Calculated properties

With WC, we obtain for MgZnTiSnO6 in R3, No. 146 (remark: doubtful: it includes the strain energy of another functional's geometry) an energy relative to the composition-weighted average of Zn2TiSnO6 and Mg2TiSnO6 in their R3 forms of -9.054 meV/atom.